First-principles data

Sr2PbNbO6 [Fm-3m]; r2SCAN; heat of formation -2.6 eV atom⁻¹
tetragonal K2TaNbO6 [P4mm, tetragonal]; PBE; heat of formation -2.6 eV atom⁻¹
Cd2SnO4 [Pbam]; PBEsol (remark: doubtful: it includes the strain energy of another functional's geometry); heat of formation -1.4 eV atom⁻¹
Pb3ZrTi2O9 [P4/mmm]; r2SCAN; heat of formation -2.6 eV atom⁻¹
CaTi2O4-type magnesium aluminate; PBE+D3(BJ) (remark: doubtful: it includes the strain energy of another functional's geometry); heat of formation -2.9 eV atom⁻¹ [observed: MgAl2O4 (spinel, Fd-3m): formation enthalpy = -2288 kJ/mol, or -3.3876 eV/atom (298 K)]
rhombohedral Sb3Ga2P4As [R3m, rhombohedral]; PBE+D3(BJ) (remark: doubtful: it includes the strain energy of another functional's geometry); heat of formation 0.2 eV atom⁻¹
orthorhombic CoRh2Ni3Al6 [Pmm2, orthorhombic]; PBEsol; heat of formation -0.8 eV atom⁻¹
tetragonal Fe2Ni3 [I4/mmm, tetragonal]; PET-OMat-S (machine-learned potential); heat of formation 0.0 eV atom⁻¹